Calculated properties

[optB88-vdW//rev-vdW-DF2] overall reaction MoF5(g) + (13/4) SiH3N(CH3)2(g) = MoSi2(s) + (5/4) SiF4(g) + (13/4) CH3NCH2(g) + (13/2) H2(g) (remark: this method missed its lab check, putting depositions too far uphill): reaction energy from total electronic energies = -2.26 eV, reaction free energy at 200 °C with each gas at 1 bar = -6.53 eV, reaction free energy at 300 °C with each gas at 1 bar = -7.26 eV, reaction free energy at 400 °C with each gas at 1 bar = -8.01 eV
[transition-state theory on r²SCAN+rVV10] amorphous Si3N4 with 4.3 NH2 and 4.3 NH per nm², reaction N-H* + RuCpEt(CO)2 → N-RuEt(CO)2* + CpH (RuCpEt(CO)2 = dicarbonyl(cyclopentadienyl)(ethyl)ruthenium) at a full inhibitor layer of acetic acid (bound by AcOH + NH2* → C2H3O2* + NH3; 4.3 per nm²), less one molecule per cell,, 1.16 nm² cell, gas at 10 Pa (remark: not checked against measurements; its edge-sharing tetrahedra may be unusually reactive; one patch of a glass that a learned potential made; the slab has a lower form; with estimated vibrations): log10(A / s⁻¹) for the reaction from the adsorbed state at 250 °C = 12.3, common logarithm of the forward reaction rate coefficient (per second, from the adsorbed state) at 250 °C = -9.9